Q: What does r2SCAN+rVV10 give for a shorted capacitor of polar (Pca21) Hf0.5Zr0.5O2 (001) between W(110) electrodes (8 cation planes thick, ordered alloy, bcc W strained to fit the film, abrupt single-domain model, polarization counted from cubic fluorite, with 1/2 O added for each outermost cation at its top interface, polarized away from the top interface) (remark: not checked against measurements; includes any change in the interface's reconstruction)?
A: The energy change from the stoichiometric interface (relative to O2 at 0 K, uncorrected) is -4.18 eV per O added.

Q: What does PBEsol with a finer k-mesh on r2SCAN+rVV10 geometries give for a shorted capacitor of polar (Pca21) Hf0.5Zr0.5O2 (111) between Ru(0001) electrodes (6 cation planes thick, ordered alloy, hcp Ru strained to fit the film, abrupt single-domain model, polarization counted from cubic fluorite, with 1 O added for each outermost cation at its top interface, polarized toward the top interface) (remark: not checked against measurements; includes any change in the interface's reconstruction)?
A: The energy change from the stoichiometric interface (relative to O2 at 0 K, uncorrected) is -2.56 eV per O added.